DFT results

Compound	Symmetry	Case	Functional	Variation of the optical absorption onset with polarisation (SOC included) [eV]	Absorption coefficient at 589 nm with SOC [per μm]	Solar cell efficiency limit η_max at 500 nm absorber thickness including spin-orbit interaction [%]	High-frequency dielectric constant in the independent-particle approximation with spin-orbit coupling	Abbe number including spin–orbit coupling
bismuth tungsten oxide Bi2WO6	Aea2, #41	gap: HSE06, wavelength: 589, thickness: 500	r²SCAN with spin-orbit coupling, by independent particles and with the shift to HSE06's gap	0.13	0	0.7	5.63	19.0